CsCu2I3 in Cmcm
functional: r²SCAN with spin-orbit coupling
valence-band-edge spin splitting calculated with r²SCAN: 0.000 meV
valence-band-edge Rashba constant calculated with r²SCAN: 0.00 eV Å
r2SCAN spin splitting at the conduction band minimum: 0.000 meV
α_R (CBM, r2SCAN): 0.00 eV Å
valley splitting at the valence band maximum (r2SCAN): 0.000 meV

Cs3AgSn4 in Pmmn, #59
functional: r²SCAN with spin-orbit coupling
valence-band-edge spin splitting calculated with r²SCAN: 0.000 meV
valence-band-edge Rashba constant calculated with r²SCAN: 0.00 eV Å
r2SCAN spin splitting at the conduction band minimum: 0.000 meV
α_R (CBM, r2SCAN): 0.00 eV Å
valley splitting at the valence band maximum (r2SCAN): 0.000 meV

CdAs2 in I4122
functional: r²SCAN with spin-orbit coupling
valence-band-edge spin splitting calculated with r²SCAN: 5 meV
valence-band-edge Rashba constant calculated with r²SCAN: 0.34 eV Å
proportion of spin along one axis at the top of the valence band (r2SCAN meta-GGA): 96 %
overall single-axis fraction of the VBM spin texture (r2SCAN): 96 %
r2SCAN spin splitting at the conduction band minimum: 0.000 meV

IrTeBr in P3m1, #156
functional: r²SCAN with spin-orbit coupling
valence-band-edge spin splitting calculated with r²SCAN: 216 meV
r2SCAN spin splitting at the conduction band minimum: 136 meV
valley splitting at the valence band maximum (r2SCAN): 216 meV

Cs2TlAsI6 in Fm-3m, #225
functional: r²SCAN with spin-orbit coupling
valence-band-edge spin splitting calculated with r²SCAN: 0.000 meV
valence-band-edge Rashba constant calculated with r²SCAN: 0.00 eV Å
r2SCAN split-off energy at the conduction band minimum: 0.614 eV
r2SCAN spin splitting at the conduction band minimum: 0.000 meV
α_R (CBM, r2SCAN): 0.00 eV Å

CdPt(BO3)2 in R-3, #148
functional: r²SCAN with spin-orbit coupling
valence-band-edge spin splitting calculated with r²SCAN: 0.000 meV
valence-band-edge Rashba constant calculated with r²SCAN: 0.00 eV Å
r2SCAN spin splitting at the conduction band minimum: 0.000 meV
α_R (CBM, r2SCAN): 0.00 eV Å
valley splitting at the valence band maximum (r2SCAN): 0.000 meV

AgBiP2Se6 in R3, #146
functional: r²SCAN with spin-orbit coupling
valence-band-edge spin splitting calculated with r²SCAN: 103 meV
r2SCAN spin splitting at the conduction band minimum: 334 meV
valley splitting at the valence band maximum (r2SCAN): 0.000 meV

ordered MgTe0.25Se0.75 in P-6m2, #187
functional: r²SCAN with spin-orbit coupling
valence-band-edge spin splitting calculated with r²SCAN: 0.000 meV
valence-band-edge Rashba constant calculated with r²SCAN: 0.00 eV Å
r2SCAN spin splitting at the conduction band minimum: 0.000 meV
α_R (CBM, r2SCAN): 0.02 eV Å
valley splitting at the valence band maximum (r2SCAN): 0.000 meV

MgBeI4 in I41/a, #88
functional: r²SCAN with spin-orbit coupling
valence-band-edge spin splitting calculated with r²SCAN: 0.000 meV
valence-band-edge Rashba constant calculated with r²SCAN: 0.00 eV Å
r2SCAN spin splitting at the conduction band minimum: 0.000 meV
α_R (CBM, r2SCAN): 0.00 eV Å
valley splitting at the valence band maximum (r2SCAN): 0.000 meV

OsAsP in Pmn21, #31
functional: r²SCAN with spin-orbit coupling
valence-band-edge spin splitting calculated with r²SCAN: 10 meV
r2SCAN spin splitting at the conduction band minimum: 27 meV
valley splitting at the valence band maximum (r2SCAN): 10 meV

LaTiTaO6 in C2
functional: r²SCAN with spin-orbit coupling
valence-band-edge spin splitting calculated with r²SCAN: 19 meV
r2SCAN spin splitting at the conduction band minimum: 8 meV
α_R (CBM, r2SCAN): 0.07 eV Å
proportion of conduction band edge spin polarization along one axis, r2SCAN meta-GGA: 100 %
overall uniaxial spin fraction at the conduction band minimum in r²SCAN: 81 %

BIBO (BiB3O6)
functional: r²SCAN with spin-orbit coupling
valence-band-edge spin splitting calculated with r²SCAN: 48 meV
valence-band-edge Rashba constant calculated with r²SCAN: 0.37 eV Å
proportion of spin along one axis at the top of the valence band (r2SCAN meta-GGA): 99 %
overall single-axis fraction of the VBM spin texture (r2SCAN): 99 %
r2SCAN spin splitting at the conduction band minimum: 176 meV

PtGeI6 in R-3, #148
functional: r²SCAN with spin-orbit coupling
valence-band-edge spin splitting calculated with r²SCAN: 0.000 meV
valence-band-edge Rashba constant calculated with r²SCAN: 0.00 eV Å
r2SCAN spin splitting at the conduction band minimum: 0.000 meV
α_R (CBM, r2SCAN): 0.00 eV Å
valley splitting at the valence band maximum (r2SCAN): 0.000 meV

Ra2PdUO6 in I4/m, #87
functional: r²SCAN with spin-orbit coupling
valence-band-edge spin splitting calculated with r²SCAN: 0.000 meV
valence-band-edge Rashba constant calculated with r²SCAN: 0.00 eV Å
r2SCAN spin splitting at the conduction band minimum: 0.000 meV
α_R (CBM, r2SCAN): 0.00 eV Å
valley splitting at the valence band maximum (r2SCAN): 0.000 meV

CsNa2Au3S3 in Pmma, #51
functional: r²SCAN with spin-orbit coupling
valence-band-edge spin splitting calculated with r²SCAN: 0.000 meV
valence-band-edge Rashba constant calculated with r²SCAN: 0.00 eV Å
r2SCAN spin splitting at the conduction band minimum: 0.000 meV
α_R (CBM, r2SCAN): 0.00 eV Å
valley splitting at the valence band maximum (r2SCAN): 0.000 meV

Cs2CdSe2 in Ibam, #72
functional: r²SCAN with spin-orbit coupling
valence-band-edge spin splitting calculated with r²SCAN: 0.000 meV
valence-band-edge Rashba constant calculated with r²SCAN: 0.00 eV Å
r2SCAN spin splitting at the conduction band minimum: 0.000 meV
α_R (CBM, r2SCAN): 0.00 eV Å
valley splitting at the valence band maximum (r2SCAN): 0.000 meV

ordered Sr0.5Ca0.5PSe3 in Pc, #7
functional: r²SCAN with spin-orbit coupling
valence-band-edge spin splitting calculated with r²SCAN: 1 meV
valence-band-edge Rashba constant calculated with r²SCAN: 0.04 eV Å
r2SCAN spin splitting at the conduction band minimum: 0.000 meV
α_R (CBM, r2SCAN): 0.01 eV Å
valley splitting at the valence band maximum (r2SCAN): 0.000 meV

RbAuBr3 in I4/mmm
functional: r²SCAN with spin-orbit coupling
valence-band-edge spin splitting calculated with r²SCAN: 0.000 meV
valence-band-edge Rashba constant calculated with r²SCAN: 0.00 eV Å
r2SCAN spin splitting at the conduction band minimum: 0.000 meV
α_R (CBM, r2SCAN): 0.00 eV Å
valley splitting at the valence band maximum (r2SCAN): 0.000 meV

Cs2GeI4Br2 in Imm2, #44
functional: r²SCAN with spin-orbit coupling
valence-band-edge spin splitting calculated with r²SCAN: 0.000 meV
valence-band-edge Rashba constant calculated with r²SCAN: 0.10 eV Å
proportion of spin along one axis at the top of the valence band (r2SCAN meta-GGA): 97 %
overall single-axis fraction of the VBM spin texture (r2SCAN): 74 %
r2SCAN spin splitting at the conduction band minimum: 27 meV

tetragonal CsAuCl3 perovskite in I4/mmm, #139
functional: r²SCAN with spin-orbit coupling
valence-band-edge spin splitting calculated with r²SCAN: 0.000 meV
valence-band-edge Rashba constant calculated with r²SCAN: 0.00 eV Å
r2SCAN spin splitting at the conduction band minimum: 0.000 meV
α_R (CBM, r2SCAN): 0.00 eV Å
valley splitting at the valence band maximum (r2SCAN): 0.000 meV

KSnSb in P63mc, #186
functional: r²SCAN with spin-orbit coupling
valence-band-edge spin splitting calculated with r²SCAN: 118 meV
valence-band-edge Rashba constant calculated with r²SCAN: 1.69 eV Å
proportion of spin along one axis at the top of the valence band (r2SCAN meta-GGA): 50 %
r2SCAN spin splitting at the conduction band minimum: 17 meV
α_R (CBM, r2SCAN): 0.91 eV Å

RbNaPb2Se3 in P-1, #2
functional: r²SCAN with spin-orbit coupling
valence-band-edge spin splitting calculated with r²SCAN: 0.000 meV
valence-band-edge Rashba constant calculated with r²SCAN: 0.00 eV Å
r2SCAN spin splitting at the conduction band minimum: 0.000 meV
α_R (CBM, r2SCAN): 0.00 eV Å
valley splitting at the valence band maximum (r2SCAN): 0.000 meV

TlLuHgSe3 in P-1
functional: r²SCAN with spin-orbit coupling
valence-band-edge spin splitting calculated with r²SCAN: 0.000 meV
valence-band-edge Rashba constant calculated with r²SCAN: 0.00 eV Å
r2SCAN spin splitting at the conduction band minimum: 0.000 meV
α_R (CBM, r2SCAN): 0.00 eV Å
valley splitting at the valence band maximum (r2SCAN): 0.000 meV

Ta2RhIrSn2 in I-42d, #122
functional: r²SCAN with spin-orbit coupling
valence-band-edge spin splitting calculated with r²SCAN: 60 meV
valence-band-edge Rashba constant calculated with r²SCAN: 0.25 eV Å
proportion of spin along one axis at the top of the valence band (r2SCAN meta-GGA): 100 %
overall single-axis fraction of the VBM spin texture (r2SCAN): 50 %
r2SCAN spin splitting at the conduction band minimum: 0.000 meV